Simulation summary

Gd3CdO (R-3m, #166)
functional: LDA+U+SOC
theoretical band gap: 0.00 eV

PtMo7 (P4/mmm, #123)
functional: GGA-PBEsol
theoretical band gap: 0.00 eV

C4H7BrINTe2 (Cc, #9), 3 GPa
functional: GGA-PBEsol
theoretical band gap: 1.29 eV

Hg3ZnS2Te2 (P3m1)
functional: HSE06 hybrid DFT
remark: doubtful: the run may have ended in a false, metastable or unconverged electronic or spin state
theoretical band gap: 0.16 eV

BiRu2BaP (I4mm, #107)
functional: HSE12s
theoretical band gap: 0.00 eV

BaSrZr2O6 (P4/mmm)
functional: revTPSS
remark: doubtful: the cells may differ in a second way, such as a distortion that only some of them made, so their differences needn't come from the stated change
theoretical band gap: 3.37 eV

AgCuPd6Ca8 (Fmm2, #42), -3% equibiaxial strain in (100)
functional: r2SCAN meta-GGA
theoretical band gap: 0.00 eV

Pd6AuCu3 (C2, #5)
functional: GGA-PBEsol
theoretical band gap: 0.00 eV

Zn4AuBa5 (P4/mmm, #123), +0.75% [100] uniaxial strain
functional: r2SCAN+rVV10+SOC
theoretical band gap: 0.00 eV

Pt3Nb2S6Se4 (P3m1, #156)
functional: HSE06+D3(BJ)
theoretical band gap: 0.00 eV

B3Sb2As (P3m1)
functional: GW (G₀W₀@r2SCAN)
theoretical band gap: 1.29 eV

infinite-layer NiLaO2, +2.4% [001] uniaxial strain
functional: GGA-PBEsol
theoretical band gap: 0.00 eV